Computed values

Compound	System	Theory	Remark	Result
Ba-doped monoclinic ZrO₂ (P21/c) with Ba on 6.25% of cation sites and charge-compensating vacancies on 3.12% of O sites	epitaxial constraint: polar phase (001), biaxial strain 0%, orientation of lowest energy for this phase, 1 SQS, Zr₃₀Ba₂O₆₂	r2SCAN+rVV10	-	effective coordination of Ba atoms 5.9; mean bond length around Ba 2.579 Å; effective coordination of Zr atoms 6.5; mean bond length around Zr 2.137 Å; effective coordination of O atoms 3.2; mean bond length around O 2.138 Å
Pca2₁ ZrO₂ with 3.12% Ba on cation sites, compensated by vacancies on 1.56% of O sites	(111) growth plane, -3% biaxial strain, disorder represented by a single quasi-random Zr₃₁BaO₆₃ supercell	r2SCAN+rVV10	-	effective coordination of Ba atoms 6.8; mean bond length around Ba 2.576 Å; effective coordination of Zr atoms 6.6; mean bond length around Zr 2.123 Å; effective coordination of O atoms 3.3; mean bond length around O 2.123 Å
monoclinic (P21/c) Hf0.5Zr0.5O2 with Ba on 9.38% of the cation sites and compensating vacancies on 4.69% of the O sites	stress-free, one quasi-random Zr15Hf14Ba3O61 cell	r2SCAN+rVV10	-	effective coordination of Ba atoms 6.4; mean bond length around Ba 2.581 Å; effective coordination of Hf atoms 6.3; mean bond length around Hf 2.112 Å; effective coordination of Zr atoms 6.4; mean bond length around Zr 2.138 Å
Pca2₁ Hf₀.₅Zr₀.₅O₂ with 3.12% Ba on cation sites, compensated by vacancies on 1.56% of O sites	(001) growth plane, -1% biaxial strain, disorder represented by a single quasi-random Zr₁₆Hf₁₅BaO₆₃ supercell	r2SCAN+rVV10	-	effective coordination of Ba atoms 7.0; mean bond length around Ba 2.588 Å; effective coordination of Hf atoms 6.7; mean bond length around Hf 2.122 Å; effective coordination of Zr atoms 6.6; mean bond length around Zr 2.136 Å
Pca2₁ Hf₀.₂₅Zr₀.₇₅O₂ with 6.25% Ba on cation sites, compensated by vacancies on 3.12% of O sites	fully relaxed, single Zr₂₃Hf₇Ba₂O₆₂ SQS	r2SCAN+rVV10	-	effective coordination of Ba atoms 6.8; mean bond length around Ba 2.612 Å; effective coordination of Zr atoms 6.5; mean bond length around Zr 2.140 Å; effective coordination of Hf atoms 6.6; mean bond length around Hf 2.125 Å
SrTiO₃–BaZrO₃ perovskite superlattice with (110) orientation	2 + 2 cation layers per period, relaxed at zero stress, P2	r2SCAN+rVV10	not checked against measurements; its symmetry isn't settled	Ba-site ECoN 11.6; maximum displacement of barium atoms from their ideal sites 0.14 Å; mean bond distance around Ti 1.934 Å; shortest nearest-neighbour bond length at Ti sites 1.815 Å; Ti-site ECoN 5.2; maximum displacement of titanium atoms from their ideal sites 0.23 Å
antipolar orthorhombic (Pbca) HfO2 with Ba on 3.12% of the cation sites and compensating vacancies on 1.56% of the O sites	clamped to the polar phase's (111) plane at +1% biaxial strain, in its own lowest orientation, one quasi-random Hf31BaO63 cell	r2SCAN+rVV10	-	effective coordination of Ba atoms 7.4; mean bond length around Ba 2.625 Å; effective coordination of Hf atoms 6.7; mean bond length around Hf 2.138 Å; effective coordination of O atoms 3.3; mean bond length around O 2.137 Å
Pca2₁ Hf₀.₅Zr₀.₅O₂ with 6.25% Ba on cation sites, compensated by vacancies on 3.12% of O sites	fully relaxed, single Hf₁₅Zr₁₅Ba₂O₆₂ SQS	r2SCAN+rVV10	-	effective coordination of Ba atoms 6.8; mean bond length around Ba 2.607 Å; effective coordination of Hf atoms 6.6; mean bond length around Hf 2.127 Å; effective coordination of Zr atoms 6.4; mean bond length around Zr 2.138 Å
perovskite cell of 8 BaTiO₃ units with 7 of its barium atoms replaced by calcium	one quasi-random cell, stress-free, space group Pm	r2SCAN+rVV10	not checked against measurements	Ba-site ECoN 11.8; maximum displacement of barium atoms from their ideal sites 0.08 Å; mean bond distance around Ti 1.937 Å; shortest nearest-neighbour bond length at Ti sites 1.828 Å; Ti-site ECoN 5.5; maximum displacement of titanium atoms from their ideal sites 0.20 Å
rutile TiO₂ with 1 Ti replaced by Ba and 2 O by F in a supercell of 8 formula units	energetically preferred among the configurations studied, mechanically free, space group No. 44 (Imm2)	r2SCAN+rVV10	not checked against measurements; the rutile cell is partly reconstructed	Ba-site ECoN 5.7; maximum displacement of barium atoms from their ideal sites 0.71 Å; maximum displacement of oxygen atoms from their ideal sites 0.72 Å; maximum displacement of fluorine atoms from their ideal sites 0.46 Å
monoclinic (P21/c) HfO2 with Ba on 6.25% of the cation sites and compensating vacancies on 3.12% of the O sites	stress-free, one quasi-random Hf30Ba2O62 cell	r2SCAN+rVV10	-	effective coordination of Ba atoms 6.2; mean bond length around Ba 2.581 Å; effective coordination of Hf atoms 6.4; mean bond length around Hf 2.115 Å; effective coordination of O atoms 3.2; mean bond length around O 2.120 Å
perovskite cell of 8 SrTiO₃ units with 4 of its strontium atoms replaced by barium	one quasi-random cell, (001) film at -1% biaxial strain, space group P42mc	r2SCAN+rVV10	not checked against measurements; for one orientation of the dopants	Ba-site ECoN 11.9; maximum displacement of barium atoms from their ideal sites 0.08 Å; mean bond distance around Ti 1.950 Å; shortest nearest-neighbour bond length at Ti sites 1.853 Å; Ti-site ECoN 5.6; maximum displacement of titanium atoms from their ideal sites 0.14 Å
anatase TiO₂ co-doped with 1 Ba substituting for Ti and 2 interstitial H per 16 formula units	minimum-energy configuration among those examined, symmetry C2, at zero applied stress	r2SCAN+rVV10	not checked against measurements	Ba-site ECoN 6; maximum displacement of barium atoms from their ideal sites 0.26 Å; maximum displacement of oxygen atoms from their ideal sites 0.99 Å; mean bond distance around H 0.971 Å; shortest nearest-neighbour bond length at H sites 0.971 Å; H-site ECoN 1
anatase TiO2 with 1 Ba for Ti and 2 interstitial H in 8 formula units	lowest arrangement found, stress-free, space group Cm	r2SCAN+rVV10	not checked against measurements	Ba-site ECoN 5.9; maximum displacement of barium atoms from their ideal sites 0.55 Å; maximum displacement of oxygen atoms from their ideal sites 1.11 Å; mean bond distance around H 0.967 Å; shortest nearest-neighbour bond length at H sites 0.966 Å; H-site ECoN 1
Ba-doped monoclinic HfO₂ (P21/c) with Ba on 3.12% of cation sites and charge-compensating vacancies on 1.56% of O sites	fully relaxed, single Hf₃₁BaO₆₃ SQS	r2SCAN+rVV10	-	effective coordination of Ba atoms 5.7; mean bond length around Ba 2.538 Å; effective coordination of Hf atoms 6.6; mean bond length around Hf 2.124 Å; effective coordination of O atoms 3.4; mean bond length around O 2.126 Å
Ba-doped antipolar orthorhombic Pbca ZrO₂ with 9.38% Ba on the cation sites and 4.69% charge-compensating O vacancies on the O sites	fully relaxed, single Zr₂₉Ba₃O₆₁ SQS	r2SCAN+rVV10	-	effective coordination of Ba atoms 6.9; mean bond length around Ba 2.607 Å; effective coordination of Zr atoms 6.5; mean bond length around Zr 2.142 Å; effective coordination of O atoms 3.2; mean bond length around O 2.145 Å